clean Ru(0001) vs. a-Si3N4, σ(NH2) = 4.3 nm⁻², σ(NH) = 4.3 nm⁻², initial uptake of bis(ethylcyclopentadienyl)ruthenium after the inhibitor (dimethylamino)trimethylsilane (100 Pa; a layer with a one-molecule gap in each cell wherever it stays), partial pressure of the precursor: 10 Pa by transition-state theory on optB88-vdW//r2SCAN+rVV10 (no better than guessing on published processes) (remark: r2SCAN+rVV10 missed its lab check on sticking probabilities; first steps on ideal surfaces, not a film's selectivity; one patch of a glass that a learned potential made; the slab has a lower form; this approach missed its lab check on selectivity; uptake on Ru(0001) may be too high; uptake on Si3N4 is rough) -> log10 of the uptake rate ratio of Ru(0001) to Si3N4 at 150 °C 20.4, log10 of the uptake rate ratio of Ru(0001) to Si3N4 at 250 °C 17.5, log10 of the uptake rate ratio of Ru(0001) to Si3N4 at 350 °C 15.5